Calculated properties

[r²SCAN+rVV10] Bi4Ag3ScBa2 [P-4m2]: magnetic moment = 0.05 μB/atom
[r²SCAN+U+rVV10] Fe2AgKCl8 [P-3m1]: magnetic moment = 0.00 μB/atom